| Crystal | Symmetry | Case | Method | Remark | Result |
|---|---|---|---|---|---|
| Ti₂Ni | - | (101)-oriented film, slab thickness ca. 14 Å, Miller indices {310} in the underlying cubic lattice, Nb substitution at the outermost Ti positions | hybrid DFT (HSE06) | - | average DOS within approximately ±0.2 eV of the Fermi level 0.631 states/eV per atom |
| TiMo₂Ga₂ | P4/mbm | - | DFT (PBEsol) | - | average DOS within approximately ±0.2 eV of the Fermi level 0.402 states/eV per atom; arithmetic mean of the Voigt and Reuss shear moduli 110.1 GPa; Young's modulus E in the Hill approximation 277.3 GPa; single-crystal elastic constant C11 305.9 GPa; single-crystal elastic constant C12 138.5 GPa; single-crystal elastic constant C13 129.6 GPa |
| Ta₅WMo₆ (001) | Immm | 13.5-Å-thick slab | HISS | - | average DOS within approximately ±0.2 eV of the Fermi level 0.633 states/eV per atom |
| Ru₄Rh (0001) | P3̄m1 | 21.3-Å-thick slab | DFT (r2SCAN) | - | average DOS within approximately ±0.2 eV of the Fermi level 1.067 states/eV per atom |
| PdAgF₄ | - | (100)-oriented film, thickness ≈ 11 Å, indexed as {110} in the underlying tetragonal cell, Br substituted for the outermost F | HSE03 | - | average DOS within approximately ±0.2 eV of the Fermi level 0.339 states/eV per atom |
| CuInSn | P4/nmm | - | DFT (r2SCAN) | - | average DOS within approximately ±0.2 eV of the Fermi level 0.384 states/eV per atom |
| Sr₃Au₂Ga₄ | C2/m | - | DFT (PBEsol) | - | average DOS within approximately ±0.2 eV of the Fermi level 0.485 states/eV per atom; arithmetic mean of the Voigt and Reuss shear moduli 23.89 GPa; Young's modulus E in the Hill approximation 60.29 GPa; Poisson's ratio (Voigt–Reuss–Hill average) 0.262; longitudinal acoustic velocity (polycrystalline average) 3.203 km/s; transverse elastic wave velocity in the polycrystal 1.819 km/s |
| Mg₂InBi (100) | Pmmn | 8.0-Å-thick slab | r2SCAN+D4+SOC | doubtful | average DOS within approximately ±0.2 eV of the Fermi level 0.395 states/eV per atom |
| Ru₂ZnAl₃ (101) | P4/mmm | 5.8-Å-thick slab | DFT (PBEsol) | - | average DOS within approximately ±0.2 eV of the Fermi level 0.594 states/eV per atom |
| MnNi₃ (100) | I4/mmm | 3.5-Å-thick slab | DFT (PBEsol) | - | average DOS within approximately ±0.2 eV of the Fermi level 1.551 states/eV per atom; spin polarization P close to the Fermi level -58.23 %; maximum local spin moment 3.753 μB |
| LuPdAl | P-62m | (10-10) surface, 18.6 Å film | hybrid DFT (HSE06) | - | average DOS within approximately ±0.2 eV of the Fermi level 0.511 states/eV per atom |
| Pd₅Au₄Bi (110) | P4/mmm | 7.1-Å-thick slab | DFT (r2SCAN) | - | average DOS within approximately ±0.2 eV of the Fermi level 0.563 states/eV per atom |
| Ta2WCu | - | (110) film, about 9 Å thick, with Pt for the outermost Cu | hybrid DFT (HSE06) | - | average DOS within approximately ±0.2 eV of the Fermi level 0.626 states/eV per atom |
| LaScP | I4/mmm | (100) surface, 8.3 Å film | hybrid DFT (HSE06) | - | average DOS within approximately ±0.2 eV of the Fermi level 0.824 states/eV per atom |
| Co4AgAl5 | P4/mmm | (110) surface, 4.0 Å film | r2SCAN+rVV10 | - | average DOS within approximately ±0.2 eV of the Fermi level 0.964 states/eV per atom |
| Si₄CGe₃ | P3m1 | - | rev-vdW-DF2 | - | average DOS within approximately ±0.2 eV of the Fermi level 0.108 states/eV per atom |
| Mg2LaPd | Cmcm | (010) surface, 10.4 Å film | DFT (r2SCAN) | - | average DOS within approximately ±0.2 eV of the Fermi level 0.739 states/eV per atom |
| Ti3Co2Ga3 | P-62m | (10-10) surface, 11.4 Å film | DFT (r2SCAN) | - | average DOS within approximately ±0.2 eV of the Fermi level 0.681 states/eV per atom |
| La₃Ir₂PtSn₃ (101̄0) | P6̄2m | 19.4-Å-thick slab | DFT (PBEsol) | - | average DOS within approximately ±0.2 eV of the Fermi level 0.558 states/eV per atom |
| CdSn₄Te₅ (100) | I4/m | 4.9-Å-thick slab | DFT (PBEsol) | - | average DOS within approximately ±0.2 eV of the Fermi level 0.334 states/eV per atom |
| Ir₃RhIn₄ | I4/mmm | - | DFT (r2SCAN) | - | average DOS within approximately ±0.2 eV of the Fermi level 0.476 states/eV per atom |
| PdCuIn₄ (100) | I422 | 9.9-Å-thick slab | DFT (PBEsol) | doubtful | average DOS within approximately ±0.2 eV of the Fermi level 0.423 states/eV per atom |
| Y₃NiIn₅ (101̄0) | P6̄2m | 19.1-Å-thick slab | DFT (r2SCAN) | - | average DOS within approximately ±0.2 eV of the Fermi level 0.446 states/eV per atom |
| MgScGa (001) | Pnma | 12.5-Å-thick slab | DFT (PBEsol) | - | average DOS within approximately ±0.2 eV of the Fermi level 0.824 states/eV per atom |
| YbGa (110) | Pm3̄m | 12.4-Å-thick slab | r2SCAN+D3(BJ) | - | average DOS within approximately ±0.2 eV of the Fermi level 0.388 states/eV per atom |
| WMoIrAg | - | (001) film, about 10 Å thick (on the ordered crystal's own axes), with Nb for the outermost Mo | rev-vdW-DF2 | - | average DOS within approximately ±0.2 eV of the Fermi level 0.725 states/eV per atom |
| ordered Mg₀.₆Zn₀.₄ (100) | Immm | 4.4-Å-thick slab | DFT (LDA) | doubtful | average DOS within approximately ±0.2 eV of the Fermi level 0.426 states/eV per atom |
| CaNiGa₂ (110) | Cmcm | 7.4-Å-thick slab | DFT (PBEsol) | doubtful | average DOS within approximately ±0.2 eV of the Fermi level 0.459 states/eV per atom |
| Ta₂Nb | - | (101̄0)-oriented film, slab thickness ca. 12 Å, Miller indices {211} in the underlying cubic lattice, V substitution at the outermost Ta positions | DFT (r2SCAN) | - | average DOS within approximately ±0.2 eV of the Fermi level 0.900 states/eV per atom; spin polarization P close to the Fermi level 5.10 %; maximum local spin moment 2.186 μB |
| RuCo₂Al | Fm3̄m | - | hybrid DFT (HSE06) | - | average DOS within approximately ±0.2 eV of the Fermi level 0.161 states/eV per atom; spin polarization P close to the Fermi level 64.13 %; maximum local spin moment 1.812 μB |
| MgAgBi | F-43m | (110) surface, 11.7 Å film | DFT (r2SCAN) | - | average DOS within approximately ±0.2 eV of the Fermi level 0.136 states/eV per atom |
| Ag₂CrO₂ | - | (101̄0)-oriented film, ≈10-Å-thick layer | vdW-DF-cx | - | average DOS within approximately ±0.2 eV of the Fermi level 0.296 states/eV per atom; spin polarization P close to the Fermi level 71.44 %; maximum local spin moment 2.592 μB |